BiAuEuSr [F-43m, No. 216] / r2SCAN+rVV10 / magnitude of the Eu spin magnetic moment with spin-orbit coupling: 6.88 μ_B / total spin moment (SOC included): 6.98 μB per formula unit
ULi5S5 [C2/m, No. 12] / DFT (r2SCAN) / total magnetic moment per atom: 0.00 Bohr magnetons per atom